Simulation summary

We ran PBE+D3(BJ) on an InAl2Sb3(010) slab (Imm2, No. 44) (6.7 Å film) and found that its ionization potential is 4.72 eV.

We ran r2SCAN on the (101) surface of rutile MgF2 (P42/mnm) (5.2 Å film) and found that its ionization potential is 8.88 eV.